With r2SCAN+rVV10, we obtain for orthorhombic Rb2S2TeTi (space group Cmcm, No. 63) a D_calc of 3.74 g/cc, an energy above the lowest-energy combination of other phases of -34 meV atom⁻¹ and a cohesion energy of 4.03 eV atom⁻¹. Calculations on tetragonal Co2GdGe2 (space group I4/mmm, No. 139) with DFT (r2SCAN) yield an E_f of -0.5 eV atom⁻¹.